DFT results

Gd3NbO7 (space group #2), (-112) slab, top layer O, then O and O, from the bulk band edges by HSE06 -> CBM depth below vacuum 2.81 eV
HfZrMnRh (space group #99), (100) slab, top layer HfZr, then MnRh and, on the other side, top layer MnRh, then HfZr by r2SCAN -> average surface energy 2.91 J/m², directionally averaged mean tensile surface stress f 1.3 N/m
Ti2Rh2SbAs (space group Pm), Ti vacancy, site 1b at 0.63 0.5 0.88 by r²SCAN with HSE06 band edges (remark: further charges may be stable) -> number of unpaired electrons (q = +2) 0.00, number of unpaired electrons (q = +1) 1, number of unpaired electrons (q = -3) 1, number of unpaired electrons (q = -4) 0.00
C16H12CoN6S2 (space group #15), (110) slab, top layer S, then H and CH2 by r²SCAN+rVV10 -> out-of-plane displacement of outer sulfur atoms (positive away from the slab centre) -0.05 Å
La6Sb5Te (space group #12), (131) slab, top layer La6Sb5Te, then La6Sb5Te by r²SCAN+rVV10 -> out-of-plane displacement of outer lanthanum atoms (positive away from the slab centre) -0.12 Å, out-of-plane displacement of outer antimony atoms (positive away from the slab centre) 0.06 Å, out-of-plane displacement of outer tellurium atoms (positive away from the slab centre) 0.09 Å
MgTeO4 (space group P2/c), O vacancy, site 4g at 0.24 0.12 0.59 by DD-RSH-CAM (remark: further charges may be stable) -> transition level ε(+/2+) measured from the VBM 2.16 eV, transition level ε(+/2+) measured down from the CBM 3.17 eV, transition level ε(0/+) measured from the VBM 2.50 eV, transition level ε(0/+) measured down from the CBM 2.83 eV
Ba2ZnMoO6 (space group Fm-3m), (100) surface, ending in O over 2 Ba and, on the other side, ending in ZnMoO4 over O by r2SCAN -> average surface energy 1.12 J/m², ESS − EV (filled surface states) 0.77 eV, directionally averaged mean tensile surface stress f 1.9 N/m
Ba2AgGa (space group #160) by r²SCAN+rVV10 -> overall nucleus-to-nucleus thickness of the 2D sheet 4.05 Å, strain ε of the layer when freed from the bulk 0.3 %, bulk layer spacing d 8.21 Å, minimum interatomic separation between neighbouring layers 4.89 Å